The band of the Si-O stretch of O bonded to Mg and Si (one mode per cell) at the reacting site after the step Mg-O-H* + HfCl4 → Mg-O-HfCl3* + HCl (earlier: MgCp2 binds at O-H and loses Cp as CpH, then H2O replaces the grafted group's Cp with OH, releasing CpH) on hydroxylated α-cristobalite SiO₂(101) (single silanols, 4.9 OH/nm²) (simulation cell of 1.6 nm²) was studied in rev-vdW-DF2 (remark: not checked against measurements; the product may have lower forms), where its integrated IR absorption intensity per cell, polarised along the surface normal equals 140 km/mol.
Within GGA-PBEsol, the band of the bend of CH bonded to two C and Ru (mixed with the C-C stretch of CH bonded to two C and Ru; the 2nd highest in wavenumber of 4 such; one mode per cell) at the reacting site after the step N-H* + Ru(EtCp)(dmpd) → N-Ru(EtCp)* + Hdmpd (dmpd = 2,4-dimethylpentadienyl) on (0001)-oriented β-Si₃N₄ with 6.0 NH₂ and 6.0 NH surface species per nm² (simulation cell of 1.5 nm²) (remark: not checked against measurements; the product may have lower forms; rough, from few k-points) is found to have an infrared band strength per cell, summed over the two in-plane axes of 3.8 km/mol.